Simulation summary

We ran HSE06 hybrid DFT on the complex formed by substitutional Mg and a single vacancy (Mg_C–v_C) in diamond (carbon) (charge +1, spin 3/2, about C2h symmetry, nucleus: C with 3 C at 1.48 to 1.52 Å and 1 Mg at 2.10 Å, 2.79 Å from the atom with the most spin, mean of 4 alike) (remark: a state with opposed spins is lower; the ground state is unsure) and found that its principal ¹³C hyperfine coupling constant of smallest magnitude is 20.0 MHz, its middle principal component of the carbon-13 HFC tensor (ordered by magnitude) is 20.3 MHz, its largest-magnitude principal value of the ¹³C hyperfine tensor is 54.0 MHz and its part of the ¹³C hyperfine constant a_iso due to core-electron spin polarization is -12.7 MHz.
When a Rh substitutional on Si (Rh_Si) in 4H-silicon carbide in P63mc (4H polytype, charge -1, spin 1, on the hexagonal site of Si, about Cs symmetry, nucleus: C with 3 Si at 1.83 Å and 1 Rh at 2.08 Å, 2.08 Å from the atom with the most spin) is calculated with HSE06 hybrid DFT (remark: the ground state is unsure), the principal ¹³C hyperfine coupling constant of smallest magnitude is 11.0 MHz, the middle principal component of the carbon-13 HFC tensor (ordered by magnitude) is 13.3 MHz, the largest-magnitude principal value of the ¹³C hyperfine tensor is 32.2 MHz and the part of the ¹³C hyperfine constant a_iso due to core-electron spin polarization is -7.63 MHz.